L12 ZrPt3 (space group Pm-3m) (+1.5% biaxial strain in the (001) plane, other dimensions held) was studied in DFT (r2SCAN), where its average DOS within approximately ±0.2 eV of the Fermi level equals 0.160 states/eV per atom, its mean carrier speed at the Fermi energy equals 3.790 10⁵ m/s, its strain energy per atom equals 11.78 meV/atom and its average of the two in-plane principal stresses (tension taken as positive) equals 7.443 GPa. SrTaNO2 (space group No. 99) was studied in r²SCAN+D3(BJ)-ATM, where its average high-frequency dielectric constant equals 5.224 and its n_avg (long-wavelength limit, mean over directions) equals 2.286. LiAgTa2Se6 (space group No. 146) was studied in mBJ, where its electron band mass equals 0.55 mₑ. K2PdH6 (space group No. 225) was studied in DFT (r2SCAN) (remark: doubtful), where its mh* (harmonic average over directions) equals 2.701 mₑ. Within TM, In4B2As3Sb3 (space group No. 156) is found to have a formation energy of 0.39 eV per atom. CsRbGeBr4 (space group No. 107) (+2% equibiaxial strain in (110)) was studied in r²SCAN+D3(BJ)-ATM (remark: without LO-TO splitting), where its highest Γ-point phonon frequency equals 129 cm-1. Ti6Al3C2N (space group No. 8) (+1.2% equibiaxial strain in (010)) was studied in DFT (PBEsol), where its average DOS within approximately ±0.4 eV of the Fermi level equals 0.454 states/eV per atom, its strain energy per atom equals 3.994 meV/atom and its average of the two in-plane principal stresses (tension taken as positive) equals 3.861 GPa. Cu3NbSe3Te (space group No. 160) was studied in PET-OMAD-S+D3(BJ) (machine-learned potential), where its VRH shear modulus G equals 24.90 GPa, its VRH-averaged elastic modulus E equals 62.87 GPa, its C11 equals 68.42 GPa, its C12 equals 23.07 GPa, its C13 equals 34.09 GPa and its C33 equals 83.45 GPa. GeSn2Se2Te (space group No. 156) was studied in DFT (r2SCAN) (remark: doubtful), where its mh* (harmonic average over directions) equals 0.154 mₑ. Within SOGGA, VW3 (space group No. 225) is found to have an average DOS within approximately ±0.2 eV of the Fermi level of 0.408 states/eV per atom and a mean carrier speed at the Fermi energy of 7.078 10⁵ m/s. CuBiZrS4 (space group No. 74) (pressurized to 2 GPa) was studied in DFT (PBEsol) (remark: without LO-TO splitting), where its highest Γ-point phonon frequency equals 357 cm-1. V2MoO8 (space group Cmm2) (+2% biaxial strain in the (001) plane, other dimensions held) was studied in CHGNet 0.3.0 (machine-learned potential), where its strain energy per atom equals 11.09 meV/atom and its average of the two in-plane principal stresses (tension taken as positive) equals 6.261 GPa. Within vdW-DF-cx, SrLaAg2Ge2 (space group No. 164) (remark: doubtful: it relaxed to a cell whose proportions differ from the given one's by over 8%) is found to have an average DOS within approximately ±0.2 eV of the Fermi level of 0.567 states/eV per atom. Within BEEF-vdW, Na3LiCl3Br (space group P4/mmm) is found to have a mh* (harmonic average over directions) of 1.349 mₑ, a VRH shear modulus G of 16.29 GPa, a VRH-averaged elastic modulus E of 40.25 GPa, an ω_max(Γ) of the simulation cell of 254.9 cm-1, a Hill-averaged Poisson ratio of 0.235 and a polycrystalline longitudinal sound velocity of 4.456 km/s. CaAuH3 (space group R3m) was studied in hybrid DFT (HSE06), where its mass density equals 6.180 g/cm3, its average nearest-neighbor distance ⟨dNN⟩ equals 1.836 angstrom, its lattice parameter a equals 5.259 angstrom, its c-axis length equals 8.078 angstrom and its mean bond length between the Ca site and its 9 nearest neighbours equals 2.615 angstrom. Within DFT (PBEsol), CdZnSnSe4 (space group No. 82) (-1% equibiaxial strain in (001)) is found to have a strain energy per atom of 0.763 meV/atom and an average of the two in-plane principal stresses (tension taken as positive) of -0.473 GPa. Within DFT (r2SCAN), SrCaO2 (space group No. 166) is found to have a lattice parameter a of 3.526 angstrom, a c-axis length of 17.33 angstrom, a mass density of 4.264 g/cm3, an average nearest-neighbor distance ⟨dNN⟩ of 2.473 angstrom, a shortest Ca–neighbor distance in the first coordination shell of 2.449 angstrom and a longest Ca–X distance (X = first-shell neighbor) of 2.449 angstrom. WPd2Ag (space group No. 123) (+1.5% equibiaxial strain in (001)) was studied in EAM (force field), where its lowest zone-centre optic mode frequency (negative when imaginary) equals 73.98 cm-1. Within PET-OMat-S (machine-learned potential), Ba2Ga2Al2Se5S3 (space group No. 1) is found to have a formation energy of -1.25 eV per atom. SrPtAl2 (space group No. 160) was studied in PET-OMat-S (machine-learned potential), where its lowest zone-centre optic mode frequency (negative when imaginary) equals 72.69 cm-1. Hg6ZnS2Se5 (space group No. 160) was studied in PET-MAD-S 1.6 (machine-learned potential) (remark: without LO-TO splitting), where its highest Γ-point phonon frequency equals 253 cm-1. C (space group Fd-3m) was studied in TASK, where its calculated energy gap equals 4.32 eV. As measured, C (Fd-3m) has a band gap of 5.47 eV (diamond, undoped). Within DFT (PBEsol), Sr2SSe (space group P4/mmm) is found to have a volume of 28.2 Å³ per atom. Within DFT (PBEsol), MgGeO3 (space group No. 11) (remark: doubtful: it includes the strain energy of another functional's geometry) is found to have a formation energy of -2.03 eV per atom. When MgGeO3 (phase not stated) is measured, the formation enthalpy is -1208.3 kJ/mol (298 K).